First-principles data

## (Li, Sc)-codoped ZnO in the rocksalt structure (8.33% and 8.33% of cation sites, respectively), no applied stress, one SQS realization with cell contents Zn40Li4Sc4O48
r²SCAN+rVV10 results
CN_eff(Zn): 5.9
mean bond length around Zn: 2.125 Å
CN_eff(Sc): 5.9
mean bond length around Sc: 2.104 Å
CN_eff(Li): 5.8
mean bond length around Li: 2.169 Å

## Zn0.67Mg0.33O in the zinc blende structure with S on 2.08% of anion sites, no applied stress, one SQS realization with cell contents Zn32Mg16O47S
r²SCAN+rVV10 results
CN_eff(Zn): 3.9
mean bond length around Zn: 1.975 Å
CN_eff(Mg): 4.0
mean bond length around Mg: 1.963 Å
CN_eff(O): 4.0
mean bond length around O: 1.969 Å

## rock-salt ZnO with 8.33% of the cations replaced by Na and 4.17% of the O atoms removed for charge neutrality, no applied stress, one SQS realization with cell contents Zn44Na4O46
r²SCAN+rVV10 results
CN_eff(Zn): 5.6
mean bond length around Zn: 2.110 Å
CN_eff(Na): 6.0
mean bond length around Na: 2.285 Å
CN_eff(O): 5.8
mean bond length around O: 2.119 Å